## Au3Ag6In2 (C2/m)
MACE-MPA-0 (machine-learned potential) results
volume: 18.7 Å³/atom

## Cs2BaSrTe2F2 (P4mm), under 1.5 GPa
r2SCAN results
volume: 31.6 Å³/atom

## ordered Ga0.4Al0.6P (R3m), +2.4% strain applied along the [11-20] axis
r2SCAN results
volume: 20.6 Å³/atom

## PbSn2ZnSe4 (P2/m)
PET-OMat-S (machine-learned potential) results
volume: 26.4 Å³/atom

## La2Te2S (R-3m), -3% biaxial strain parallel to (0001)
r²SCAN+D4 results
volume: 34.5 Å³/atom

## Mg3PdAu5Zn3 (Imm2), +1% strain applied along the [100] axis
r2SCAN results
volume: 16.2 Å³/atom

## La2SbS (Imma)
PBEsol results
volume: 29.1 Å³/atom

## BaSrCo4O8 (P-31m)
r2SCAN results
remark: not the ground state
volume: 14.6 Å³/atom